Calculated properties

an orthorhombic Al5As3S3(120) slab (I212121, orthorhombic) was studied in r2SCAN+rVV10, where its E_surf equals 0.9 J m⁻².

Within DFT-r2SCAN, the (101) surface of ZrSb2 (Pnma) is found to have an electron work function of 4.1 eV.

Within r2SCAN+rVV10, the (010) surface of orthorhombic thallium(I) difluorophosphate (TlPO2F2) (Cmcm, orthorhombic) is found to have an E_surf of 0.2 J m⁻².

Within DFT-r2SCAN, a monoclinic PbYBi10OSe8(001) slab (Cm, monoclinic) (remark: on the Se side of (001), O next to Y, H to O) is found to have a DFT-r2SCAN energy of side-by-side H2O dissociation products of -1.16 eV.